Computed values

Calculations on a surface C atom (bonded to 3 H, and to N of the adsorbate; 0.5 Å above the adsorbate-free surface's top heavy atom) beside reacted NO (turned into CH3NO (with CH3 from the slab, on Si)) on a-SiO2 (4.1 Si-CH3/nm²) (adsorption density 0.69 nm⁻²) with r2SCAN ΔSCF on r2SCAN+rVV10 geometries (remark: its lab check passed, but had no case like this; one small patch, and a learned potential made the glass; other products may be lower) yield a core-level C 1s binding energy (from the vacuum level of the adsorbate-free surface, calibrated to one measured line) of 291.06 eV. With r2SCAN ΔSCF on r2SCAN+rVV10 geometries, we obtain for a C atom (in C4H10Ga; bonded to 3 H and C; 2.0 Å above the adsorbate-free surface's top heavy atom) of the adsorbed product of the step O-H* + GaEt3 → O-GaEt2* + C2H6 on hydroxylated monoclinic HfO2(-111), with 2.3 terminal OH and 2.3 bridging OH per nm² (coverage 0.76 per nm²) (remark: its lab check passed, but had no case like this; the product may have lower forms) a core-level C 1s binding energy (from the vacuum level of the adsorbate-free surface, calibrated to one measured line) of 289.54 eV. Calculations on a C atom (in C7H9; bonded to 2 H and 2 C) of the adsorbed product of the step Ru(EtCp)2 → Ru(EtCp)* + EtCp* on p(2×2)-O/Ir(111) (0.25 ML, fcc hollow) (adsorption density 0.98 nm⁻²) with PBEsol ΔSCF on r2SCAN+rVV10 geometries (remark: its lab check passed, but had no case like this; the product may have lower forms) yield a core-level C 1s binding energy (from the Fermi level, calibrated to one measured line) of 284.63 eV. With HSE06 ΔSCF on r2SCAN+rVV10 geometries, we obtain for a C atom (in C4FeO4; bonded to O and Fe; C-O 1.15 Å, C-Fe 1.79 Å; one of 2 alike) of the adsorbed product of the step Fe(CO)5 → Fe(CO)4* + CO on hydroxylated α-Al2O3(0001), with 15.3 bridging OH per nm² (coverage 0.73 per nm²) (remark: its lab check passed, but had no case like this; the product may have lower forms; less sure, as electrons probably drifted into a level that the hole pulls down) a core-level C 1s binding energy (from the vacuum level of the adsorbate-free surface, calibrated to one measured line) of 292.23 eV. Calculations on a C atom (in C11H19O2Ti; bonded to 3 H and C; 4.4 Å above the adsorbate-free surface's top heavy atom; one of 3 alike) of the adsorbed product of the step O-Ti(C5Me5)(OMe)2* + H2O → O-Ti(C5Me5)(OH)(OMe)* + MeOH (earlier: Ti(C5Me5)(OMe)3 binds at O-H and loses OMe as MeOH) on hydroxylated anatase TiO2(001), with 4.7 terminal OH per nm² (coverage 0.78 per nm²) with PBEsol ΔSCF on r2SCAN+rVV10 geometries (remark: its lab check passed, but had no case like this; the real surface's full reconstruction is left out; the product may have lower forms) yield a core-level C 1s binding energy (from the vacuum level of the adsorbate-free surface, calibrated to one measured line) of 291.16 eV.